Simulation summary

| crystal | case | functional | remark | nuclear quadrupole coupling constant C_Q of ¹⁷O [MHz] | EFG tensor asymmetry |
|---|---|---|---|---|---|
| amorphous InGaZnO4 (cooled at 3 K/ps) | O atom (bonded to 3 Ga; to 2 Ga and 1 Zn without the defect; 1.46 Å from the defect) at an O vacancy (charge +2; the missing O was bonded to 3 Ga; nearest metals Ga at 1.7 Å, Ga at 2.1 Å, Ga at 2.7 Å, Ga at 2.7 Å and In at 3.3 Å) | r2SCAN | such values missed their lab check; a learned potential made the glass; includes a lasting rearrangement of the glass | 5.29 | 0.41 |